Ir2 Rh1 Sc4 (R-3m, rhombohedral), (0001) face, d_slab = 14.6 Å by r2SCAN -> N(E) within ~0.2 eV of E_F 0.555 states/eV per atom